formula	space group	theory	result
tetragonal AuI	P4₂/ncm	r2SCAN meta-GGA	r2SCAN band gap before spin-orbit correction 1.61 eV
rhombohedral ScTlCs₂Br₆	R-3	r2SCAN+rVV10	valence-band separation Ev1 − Ev2 0.53 eV
triclinic Ti₂₀Se₁₉	P1	r2SCAN meta-GGA	mean atomic volume 17.9 Å^3/atom
monoclinic Na₂Mn₂(C₂O₄)(SO₃)₂·2H₂O	C2/c	r2SCAN+U+rVV10	effective electron mass in the c direction 10 m0; me* along b 40 m0